Simulation summary

compound, space group, functional, remark, result
ordered Ta₀.₈Nb₀.₂Mn, No. 123, r2SCAN meta-GGA, -, principal component of the electric field gradient at the niobium site -0.28 ×10²¹ V/m²; EFG asymmetry parameter η at the Nb site 0.00; modulus of the niobium nuclear quadrupole coupling e²Qq/h 2.18 MHz; highest zero-field quadrupole resonance frequency of the Nb nuclei 0.363 MHz
ScZrMn4, F-43m, r²SCAN + SOC, -, magnetocrystalline anisotropy constant -0.73 MJ/m³; magnetocrystalline anisotropy energy -0.11 meV per magnetic atom
MgAg2, Cmcm, r2SCAN meta-GGA, -, DOS at E_F 0.30 per eV per atom
Cu₃Al₂(SeO₃)₆, No. 14, r²SCAN+U, -, convex hull distance ΔE_hull 0.0 meV/atom; mass density 4.50 g/cm^3
CsCdBr₂F, No. 123, r²SCAN+rVV10, -, ΔE(VB1–VB2) 0.21 eV
RbMoO3(IO3), Pna21, r2SCAN meta-GGA, -, average QTAIM charge of Rb 0.91 e; average QTAIM charge of Mo 2.80 e; average QTAIM charge of I 2.72 e; average QTAIM charge of O -1.07 e
half-Heusler MnIrSb, No. 216, r2SCAN meta-GGA, -, shortest Ir–Sb bond length 2.65 Å; shortest Mn–Ir bond length 2.65 Å
Y₂Fe₂Ga₂C, No. 12, r2SCAN meta-GGA, -, mean Fe spin moment together with the spin it induces in its surroundings 2.17 μB
Li₂PbThSe₄, No. 10, r²SCAN+rVV10, -, ΔE(VB1–VB2) 0.58 eV
MoPd₂Pt, No. 139, r2SCAN meta-GGA, -, ratio of absorption cross-section to particle volume for a small sphere suspended in water at wavelengths of 400 to 700 nm 6.6 μm²/μm³; ratio of absorption cross-section to particle volume for a small sphere suspended in water at wavelengths of 700 to 1350 nm 2.7 μm²/μm³
SrLaMnSbO₆, No. 7, r²SCAN+U, -, principal component of the electric field gradient at the antimony site 1.04 ×10²¹ V/m²; EFG asymmetry parameter η at the Sb site 0.91; modulus of the antimony nuclear quadrupole coupling e²Qq/h 13.7 MHz; highest zero-field quadrupole resonance frequency of the Sb nuclei 3.68 MHz
BaBiCoO₄, No. 2, r²SCAN+U, -, average volume per atom 18.4 Å³/atom
ordered Zr₀.₇₅Ti₀.₂₅Sb₀.₅P₀.₅, No. 156, r2SCAN meta-GGA, -, wavelength of the dip in R(λ) 490 nm; dip reflectivity R_dip 44 %
Sc₂Rh₅SnGe₂, No. 127, r2SCAN meta-GGA, -, Sc 3d contribution to N(E_F) in states per eV per Sc atom 0.57; Rh 4d contribution to N(E_F) in states per eV per Rh atom 0.30; Sn 5s contribution to N(E_F) in states per eV per Sn atom 0.043; Sn 5p contribution to N(E_F) in states per eV per Sn atom 0.15; Ge 4s contribution to N(E_F) in states per eV per Ge atom 0.055; Ge 4p contribution to N(E_F) in states per eV per Ge atom 0.16
CsTm(SeO3)Cl2, P21/c, r2SCAN meta-GGA, -, mean Cs Bader volume 38.6 Å^3; mean Tm Bader volume 12.6 Å^3; mean Se Bader volume 18.5 Å^3; mean Cl Bader volume 35.8 Å^3; mean O Bader volume 15.1 Å^3
SrIrAl₉, No. 194, r2SCAN meta-GGA, "metallic, and in good metals electrons carry most of the heat", Pugh's ratio B/G 2.37; longitudinal wave speed c_L 5.47 km s⁻¹; S-wave velocity V_S 2.84 km s⁻¹; mean sound speed 3.18 km s⁻¹; Debye temperature T_D 357 K; lower limit of lattice thermal conductivity 0.88 W/mK